| formula | symmetry | system | method | remark | result |
|---|---|---|---|---|---|
| cubic Y2O3 | Ia-3 | P on O's site | DFT-r2SCAN | - | Bader charge of the P atom in charge state +7 3.87 e |
| HfZrO4 | Pc | Al on Hf's site next to Ta on Hf's site, polar orthorhombic phase, Hf and Zr in alternate (001) planes, charge -1, spin 1/2, about C1 symmetry, nucleus: Hf with 7 O at 2.04 to 2.26 Å, 3.78 Å from the atom with the most spin | DFT-HSE06 | hardly checked against measurements for such a metal; the isotropic part lacks core polarization | isotropic component of the ¹⁷⁷Hf hyperfine tensor 2.36 MHz; ¹⁷⁷Hf anisotropic hyperfine parameter b (A∥ = a + 2b) 0.38 MHz |
| HfO2 | Pca21 | Ta on Hf's site, charge -2, spin 1/2, about C1 symmetry, nucleus: O with 3 Hf at 2.05 to 2.49 Å and 1 Ta at 2.10 Å, 2.1 Å from the atom with the most spin | DFT-HSE06 | this charge is never the stable one; the electron may be partly the host's own | ¹⁷O HFC principal value Aii (lowest in magnitude) 3.82 MHz; intermediate-magnitude principal value of the ¹⁷O hyperfine tensor 6.15 MHz; ¹⁷O principal hyperfine coupling constant (largest in magnitude) -9.27 MHz; core contribution to the ¹⁷O Fermi contact term 2.21 MHz |
| Os | P63/mmc | substitutional Pt solute on the Os site at the (0001) deformation fault (I2) | PBEsol on r2SCAN geometries | not checked against measurements; the reference site may not be converged | segregation energy at the site closest to the fault plane (negative = bound) -0.446 eV |
| adsorbed Al 6-mer on clean rutile-type TiO2(110) | - | lowest-lying isomer found, unreacted with the support | DFT-PBEsol | the same calculation in r2SCAN+rVV10 missed its lab check; an atom lies within the surface; a much lower form counts as reacted only by a slightly stretched bond; includes the cost of raising sunken adatoms to the surface; the intact adatom is only metastable; rests on an intact structure that is metastable against reacting with the surface; the program warned about an electronic state; depends on the slab's thickness | energy gain per atom on clustering of isolated adatoms (positive if clustering is favorable) -1.34 eV |
| AlN | P63mc | interstitial C at the threading mixed (a+c) dislocation, Burgers vector 1/3⟨11-23⟩, line along [0001], glide plane (1-100), lowest core structure found, one defect per 10.0 Å of line | DFT-r2SCAN | this method missed its lab check in Si; may not be converged with the cell's size | Eb to the dislocation (Eb > 0 attractive), EF − E_VBM = 0.9 eV 5.41 eV; Eb to the dislocation (Eb > 0 attractive), EF − E_VBM = 3.58 eV 6.01 eV |
| β-Si3N4(0001) substrate with reactive-site densities of 6.0 NH2/nm² and 6.0 NH/nm² | - | reaction Fe(CO)5 → Fe(CO)4* + CO (neutral ligand's displacement), slab model with a 1.50 nm² lateral cell | HSE06-D3(BJ)//r2SCAN+rVV10 | not checked against measurements | activation barrier from the adsorbed state 1.61 eV; transition state energy with respect to the isolated reactants 1.12 eV; reverse reaction barrier relative to the adsorbed product state 0.73 eV; overall activation energy, largest rise from any state to a later one, with desorption included 1.61 eV |
| alpha-Al2O3 | - | oxygen divacancy, M_tot = 0 μ_B at q = +2, M_tot = 1 μ_B at q = +1 | HISS | such barriers missed their lab check, and real ones can be far lower | classical activation energy for hole capture at charge +1, from the CC diagram 2.29 eV; Marcus hole-capture barrier, q = +1 2.25 eV |
| 2H-WSe2 (P63/mmc) with Sn on 4.17% of the W sites (6.7×10²⁰ cm⁻³) | - | bulk layered crystal, periodic array of neutral dopants, at the undoped r2SCAN+rVV10 lattice, site symmetry -6m2, no spin-orbit coupling | r2SCAN on r2SCAN+rVV10 geometries | not checked against measurements; another form is close in energy, and other methods may prefer it | doping-induced valence-band-edge shift ΔEv for the lowest split component (minority spin) -0.261 eV; host VBM character of the lowest VBM-derived minority-spin level 35 %; dopant-induced shift ΔE of the second-lowest sublevel of the minority-spin valence-band edge -0.014 eV; minority-spin spectral weight of the second-lowest level of the split valence band edge 52 % |
| Mo(110), with half a layer of O in threefold hollows (2×1) | - | C atom (bonded to 2 H, O and C; C-O 1.47 Å, C-C 1.51 Å; one of 2 alike) of intact adsorbed Si(OEt)4, coverage 0.89 per nm² | RPBE ΔSCF on r2SCAN+rVV10 geometries | not checked against measurements; at best metastable, as a reacted form is lower | core-level C 1s binding-energy shift (relative to C bonded to 2 H, O and C in gaseous Si(OEt)4, after adding the adsorbate-free surface's work function) -0.60 eV |
| V_O defect in the vicinity of the interface between HfO2/SiO2 and Si0.75Ge0.25(001) coherently strained to Si | - | 1.2 Å into the amorphous SiO2 from interface 1, the upper (001) face of Si0.75Ge0.25 against SiO2, total charge 0, reaction: Si-Si + HF → Si-F + H-Si | DFT-r2SCAN | one path at one site in one model; may include a change elsewhere in the stack; not checked against measurements | formation energy of the initial state from the neutral site and gas-phase HF -0.30 eV; energy at the top of the minimum-energy path relative to the unreacted neutral site and isolated HF 0.62 eV; final-state energy on the reaction path, measured from the unreacted neutral site and isolated HF -2.65 eV |
| OH-terminated Si(111) (one OH per surface Si atom) | - | Mo atom (in Cl2MoO2; bonded to 2 O and 2 Cl, and to 2 O of the surface) of reacted MoO2Cl2 (split into Cl2MoO (on O) and O (on Si)), 0.87 nm⁻² coverage | r2SCAN+rVV10 | an idealized termination; other products may be lower | height h above the top non-H atom of the adsorbate-free slab 0.8 Å |
| Au | Fm-3m | tensile axis ∥ [111], all other σij = 0 | DFT-r2SCAN | past the first instability in r2SCAN | transverse strain ε_[1-10] under an applied tensile strain of 5% -1.8 % |
| Si substituted at the Zr position in non-crystalline Ru50Zr50 | - | averaged over sites | RPBE on r2SCAN geometries | the same calculation in r2SCAN missed its lab check; a learned potential made the glass; only 1 site gave a value; sites were chosen for an easy hop of the host's atom | ΔEa vs Zr self-diffusion, vacancy hop (barrier difference − binding) -0.13 eV |
| non-crystalline In–Ga–Zn oxide with [In]:[Ga]:[Zn] = 5:1:6 | - | metal with the most spin at an O vacancy (charge +1) | DFT-r2SCAN | not checked against measurements; a learned potential made the glass; this method's Ga and In couplings were 30 to 70% too small in two measured radicals; the isotropic part lacks core polarization; such forms are almost never the stable ones; most sites may ionize in a larger cell; some sites aren't minima in HSE06; some sites have a separate and much higher structure than the next lower charge's | ⟨A_iso(¹¹⁵In)⟩ over 11 sites where that is In 2663 MHz; isotropic hyperfine coupling constant (hfcc) of indium-115, minimum for the 11 sites in which that atom is indium 1313 MHz; highest ¹¹⁵In Fermi contact hyperfine coupling over 11 sites where the metal in question is In 4551 MHz; site-to-site 1σ variation in the isotropic hyperfine coupling of ¹¹⁵In over the 11 sites where that is In 971 MHz; ¹¹⁵In isotropic hfc, mean over 7 sites where it bonds to 4 O 2183 MHz |
| α-cristobalite SiO2(101) with single silanols (one OH per surface Si) at 4.9 per nm² | - | reaction O-Mn(C5H5)* + H2O + H2O → O-Mn(OH)* + CpH + H2O (co-reactant's ligand exchange; following O-H* + MnCp2 → O-Mn(C5H5)* + CpH; the grafted Mn is bonded to one O and one OH of the surface), slab model with a 1.63 nm² lateral cell | HSE06-D3(BJ)//r2SCAN+rVV10 | not checked against measurements; a second program differs on some of this step's energies; the reference surface isn't in its lowest form; the reference surface relaxed to a lower form | net reaction energy including product desorption, from separated reactants to separated products 0.20 eV; E_rxn with the gaseous product still adsorbed, relative to the separated reactants -0.93 eV; desorption energy E_des of both volatile products 1.13 eV |
| amorphous In-Ga mixed oxide with a molar In-to-Ga ratio of 2:1 | - | O atom (of a hydroxyl; neighbours In at 2.15 Å (which has 5 O), In at 2.38 Å (4 O); H at 0.968 Å; 0.97 Å from the defect) at interstitial H (charge -1; as a hydroxyl; nearest metals In at 2.8 Å, In at 2.8 Å, In at 3.0 Å, In at 3.0 Å and In at 3.2 Å) | DFT-r2SCAN | not checked against measurements; a learned potential made the glass; metals trap two of the electrons, and in HSE06 such forms are almost never as stable as charge +1; includes a lasting rearrangement of the glass; without the cell's charged background, about 0.2 eV higher per unit of positive charge; with the core hole its sign may differ | initial-state contribution to the O 1s binding energy shift from the average over O atoms in the defect-free film 0.00 eV; O 1s BE shift (initial state only, same atom, defective minus pristine) -0.22 eV |
| non-crystalline In–Ga–Zn oxide with [In]:[Ga]:[Zn] = 1:4:1 | - | In atom (bonded to 6 O at 2.12 to 2.27 Å), melt-quench model no. 7, without defects | LAK on r2SCAN geometries | such values missed their lab check, which had only other elements; a learned potential made the glass | indium-115 quadrupolar coupling C_Q 114 MHz |
| wurtzite Al0.75Sc0.25N with Zn on 2.08% of the cation sites and Zr on 2.08% of the cation sites | - | stress-free, one quasi-random Al34Sc12ZrZnN48 cell, uniform polarization reversal through the layered hexagonal structure | DFT-PBEsol | not checked against measurements | ferroelectric switching barrier 81.4 meV per formula unit; E_reversed − E_initial (dopants fixed in place) 5.8 meV per formula unit; ferroelectric polarization Ps along c, half of the total reversal 2P_s 114.1 μC cm⁻² |
| amorphous Ga-Zn mixed oxide with a molar Ga-to-Zn ratio of 2:1 | - | Ga atom (with a share of the trapped electrons; neighbours O at 1.91, 1.93 and 1.94 Å; nearest metal Zn at 2.37 Å; 4.08 Å from the defect) at an O vacancy holding one H (charge -1; as H on metal; the missing O was bonded to 2 Ga and 2 Zn; nearest metals Ga at 1.6 Å, Ga at 2.1 Å, Zn at 2.4 Å, Zn at 3.3 Å and Zn at 3.4 Å) | LAK on r2SCAN geometries | such values missed their lab check; a learned potential made the glass; metals trap two of the electrons; includes a lasting rearrangement of the glass | C_Q(⁷¹Ga) -31.9 MHz; ηQ 0.48 |
| gas-phase protolysis Pt(CH3)(cod)I + HI → Pt(cod)I2 + CH4 | - | cod: 1,5-cyclooctadiene | PW6B95-D3(BJ)//ωB97X-D3(BJ) | the same calculation in ωB97M-V missed its lab check on transition metals' reaction enthalpies | ΔH of reaction at 298 K -132.5 kJ/mol |
| HBr-dosed clean amorphous InGaZnO4, 0.9 HBr/nm² | - | recoil ejection of Br from the surface, single trajectory, topmost Br bonded to 2 Zn atoms of the slab and given 4.507 eV of kinetic energy along the outward normal, 1.16 nm² supercell, T = 0 K | r2SCAN molecular dynamics | the fragment may still share charge with the slab where its flight was stopped; a learned potential made the glass | force on Br at 16.3 fs (positive back toward the surface) 1.82 eV/Å; force on Br at 34.3 fs (positive back toward the surface) 1.86 eV/Å; force on Br at 53.8 fs (positive back toward the surface) 1.56 eV/Å; force on Br at 77.8 fs (positive back toward the surface) 1.10 eV/Å; force on Br at 107.8 fs (positive back toward the surface) 0.55 eV/Å |
| 4H-SiC | - | magnesium replacing silicon paired with magnesium replacing silicon, 4H polytype, charge +1, spin 5/2, on the hexagonal site of Si and the quasi-cubic site of Si, about Cs symmetry, nucleus: Mg with 4 C at 2.08 to 2.13 Å, part of the defect, 2.08 Å from the atom with the most spin, mean of 2 alike | DFT-HSE06 | - | ²⁵Mg quadrupolar coupling constant CQ -6.75 MHz; quadrupolar asymmetry parameter ηQ 0.20; N↑ − N↓ in the atom's Voronoi cell 0.134 electrons; net s-electron spin within the atom's projector augmented-wave sphere -0.010 electrons; p-projected spin magnetization within the atom's PAW sphere 0.050 electrons; atomic d spin population ρd (PAW sphere) 0.019 electrons |
| surface reaction Co(CH2CHCH2)(CO)3(a) → Co(CH2CHCH2)(CO)2(a) + CO(a) on Si-terminated CoSi2(111) with H preadsorbed at 8.1 atoms nm⁻² | - | slab area 1.49 × 10⁻¹⁴ cm² per cell | RPBE//rev-vdW-DF2 | the layer has a lower arrangement that the search missed; the reactant is unbound in this method, so this means little | barrier height from the adsorbed reactant to the transition state 0.24 eV |
| the aqueous cleavage of the Ge-O bond of Ge(OH)3-OSiH3 (a cluster model of SiGe's oxide) by H3PO4 | - | 4 further explicit waters, etchant at 1 mol/L, associative path | LC-ωPBE-D3(BJ)/SMD//B3LYP-D4 | this method missed its lab check; the change with temperature is unreliable | log10(k_Eyring/s⁻¹) per bond at 80 °C with 1 mol/L etchant 3.7; log10(k_Eyring/s⁻¹) per bond at 160 °C with 1 mol/L etchant 3.2 |
| h-BN | P63/mmc | Mg on B's site next to a vacancy of N, at the measured lattice, charge +1, spin 1/2, about Cs symmetry, nucleus: Mg with 3 N at 1.98 to 2.19 Å, part of the defect, 1.98 Å from the atom with the most spin | DD-PBE0 on HSE06 geometries | - | ²⁵Mg quadrupolar coupling constant CQ -8.30 MHz; N↑ − N↓ in the atom's Voronoi cell 0.001 electrons |
| antipolar orthorhombic (Pbca) Hf0.25Zr0.75O2 doped with 6.25 cat.% Al, charge-compensated by oxygen vacancies on 1.56% of the O sites | - | relaxed lattice parameters and positions (zero stress), one Zr23Hf7Al2O63 SQS, no configurational averaging | DFT-PBEsol | not checked against measurements | theoretical band-gap energy (counting any defect levels) 3.7 eV |
| magnesium diffusion along the coincidence-site-lattice interface between copper (111) and nitrogen-terminated TiN(111) | - | 4:3 surface unit cells, twist angle 30°, in-plane strain in TiN of -2.4% and -2.4% | RPBE | the same calculation in r2SCAN missed its lab check; an idealized interface | energy difference between substitutional Mg and the most stable state of Mg there 0.10 eV; excess energy of the Mg_Cu–V_Cu defect complex over the most favorable Mg state there 0.00 eV |
| monoclinic Ga2O3 | - | sulfur replacing oxygen paired with an oxygen monovacancy, O sites with 3 Ga ligands, mean bond length 1.91 Å, and 3 Ga ligands, mean bond length 1.91 Å, net spin moment 1 μB when the charge is +1 and 0 μB when it is 0, metastable geometry at charge 0 | DD-r2SCAN + one-dimensional multiphonon theory with HSE06 coupling | one charge is never the lowest (negative U); one vibration describes it poorly; the host also self-traps holes; such values missed their lab check badly, and real capture can be far faster | σp (direct multiphonon, 300 K, q = 0) 1.2e-23 cm² |
| the aqueous cleavage of the Si-Si bond of SiH(SiH3)F-SiH3 (a cluster model of silicon) by NH2O⁻ | - | 3 further explicit waters, etchant at 1 mol/L, associative path | ωB97M-V/C-PCM//B3LYP-D4 | this method missed its lab check; in ωB97M-V/SMD it lies below a neighboring minimum, so is no barrier from that side | G(TS4) − G(separated reactants) for H transfer at 25 °C -2.3 kJ/mol |
| interstitial H in amorphous In-Ga-Sn-Zn oxide (In:Ga:Sn:Zn = 2:1:1:2) | - | mean over samples, Fermi level at the conduction band minimum, against ½H2 | HSE06 (relaxed in HSE06) | a learned potential made the glass; the activation energy is too high, to judge by measurements on In-Ga-Zn oxides | sum of the lowest formation energy and the long-range migration barrier, charge +1 0.19 eV |
| WS2 | - | recoiling S atom, 2H polytype, bonded to 3 W, 150-atom cell at 0 K, at r2SCAN+rVV10's lattice, kicked along [0.7 0.3 -1 0.48], 31° from pointing at a bonded neighbour, on a line that passes 0.8 Å from the S atom 4.4 Å ahead | r2SCAN molecular dynamics | - | largest single-atom E_kin excluding the struck atom, following a recoil of 29.7 eV 6.3 eV; largest single-atom E_kin excluding the struck atom, following a recoil of 35.7 eV 6.6 eV; largest single-atom E_kin excluding the struck atom, following a recoil of 42.8 eV 7.7 eV; largest single-atom E_kin excluding the struck atom, following a recoil of 51.4 eV 7.8 eV; largest single-atom E_kin excluding the struck atom, following a recoil of 56.3 eV 7.7 eV; largest single-atom E_kin excluding the struck atom, following a recoil of 61.6 eV 12.5 eV |